First-principles data

crystal & case & method & remark & isotropic ¹⁷⁷Hf hyperfine coupling a [MHz] & axial ¹⁷⁷Hf hyperfine coupling b (A∥ = a + 2b) [MHz] \\
\hline
m-hafnium(IV) oxide & Ba$_{\mathrm{Hf}}$–Ti$_{\mathrm{Hf}}$ pair, charge -3, spin 1/2, about C1 symmetry, nucleus: Hf with 7 O at 2.01 to 2.26 Å, 3.84 Å from the atom with the most spin & PBEsol on HSE06 geometries & hardly checked against measurements for such a metal; the isotropic part lacks core polarization & 10.8 & 0.51 \\